Simulation summary

Q: What does rev-vdW-DF2 give for GeF2 (space group P212121)?
A: The energy of formation is -2.2 eV per atom.
Experimentally, it has a formation enthalpy of -157.35 kcal/mol (298 K).

Q: What does r²SCAN give for AgNdTe2 (space group P21212, #18)?
A: The energy of formation is -1.1 eV per atom.

Q: What does r²SCAN give for BiPtSb (space group P213, #198)?
A: The energy of formation is -0.4 eV per atom.

Task: estimate the r²SCAN result for Sn2Pd3NiTm2 (space group Pn-3m, #224).
Answer: energy of formation -0.8 eV per atom

Q: What does GGA-PBEsol give for PdRb2O2 (space group Immm, #71)?
A: The energy of formation is -1.0 eV per atom.

Q: What does r²SCAN give for Ga11InB4O24 (space group Pm, #6)?
A: The energy of formation is -2.2 eV per atom.

Task: estimate the GGA-PBEsol result for SnV2C MAX phase (space group P63/mmc, #194).
Answer: energy of formation -0.4 eV per atom

Task: estimate the GGA-PBEsol result for CsPd5SbS2 (space group P4/mmm).
Answer: energy of formation -0.6 eV per atom

Task: estimate the r²SCAN result for Sn2PtOsTa2 (space group I-42d, #122).
Answer: energy of formation -0.4 eV per atom

Task: estimate the r2SCAN+rVV10 result for Ba4Sb5Br2 (space group I4/mmm, #139).
Answer: energy of formation -1.4 eV per atom

Task: estimate the r2SCANh result for ZnRbP (space group P63/mmc, #194).
Answer: energy of formation -0.6 eV per atom

Q: What does r2SCAN+rVV10 give for TlPtZrLi (space group F-43m, #216)?
A: The energy of formation is -0.7 eV per atom.

Task: estimate the GGA-PBE result for SnPd2 (space group P63/mmc, #194).
Answer: energy of formation -0.5 eV per atom

Task: estimate the r²SCAN result for Li3Pd2Cu (space group P-3m1).
Answer: energy of formation -0.2 eV per atom

Task: estimate the r2SCAN+rVV10 result for AgY2NaSe4 (space group P2/m, #10).
Answer: energy of formation -1.7 eV per atom

Q: What does r²SCAN give for HgCaOBr2 (space group C2/m, #12)?
A: The energy of formation is -1.6 eV per atom.